{"formula": "Pt₃Ca₂O₈", "sg": "No. 166", "xc": "r2SCAN", "C11 [GPa]": 246, "C12 [GPa]": 118, "C13 [GPa]": 85.3, "C33 [GPa]": 167, "C44 [GPa]": 31.8, "C14 [GPa]": -8.1}
{"formula": "Hf2Zr2Co2In5", "sg": "P2/m", "xc": "r2SCAN", "C11 [GPa]": 171, "C12 [GPa]": 59.9, "C13 [GPa]": 60.6, "C22 [GPa]": 176, "C23 [GPa]": 72.3, "C33 [GPa]": 189}
{"formula": "Al₄CoCa₃O₁₀", "sg": "No. 29", "xc": "r²SCAN+U", "C11 [GPa]": 208, "C12 [GPa]": 57.5, "C13 [GPa]": 63.6, "C22 [GPa]": 178, "C23 [GPa]": 57.5, "C33 [GPa]": 166}
{"formula": "K3Au3Sb2", "sg": "R-3m", "xc": "r²SCAN+rVV10", "C11 [GPa]": 40.9, "C12 [GPa]": 14.7, "C13 [GPa]": 17.1, "C33 [GPa]": 50.0, "C44 [GPa]": 13.4, "C14 [GPa]": -7.1}
{"formula": "ScSb₃S₆", "sg": "No. 11", "xc": "r²SCAN+rVV10", "C11 [GPa]": 51.7, "C12 [GPa]": 24.3, "C13 [GPa]": 23.5, "C22 [GPa]": 112, "C23 [GPa]": 23.2, "C33 [GPa]": 38.9}
{"formula": "La4GaSn3", "sg": "Pmm2", "xc": "r2SCAN", "C44 [GPa]": 27.7, "C55 [GPa]": 20.2, "C66 [GPa]": 61.9}
{"formula": "HfCu₂Ba₂Se₅", "sg": "No. 12", "xc": "r²SCAN+rVV10", "C46 [GPa]": 5.1}
{"formula": "AuNbS3", "sg": "Cmcm", "xc": "r2SCAN", "C11 [GPa]": 171, "C12 [GPa]": 45.8, "C13 [GPa]": 52.2, "C22 [GPa]": 131, "C23 [GPa]": 77.9, "C33 [GPa]": 267}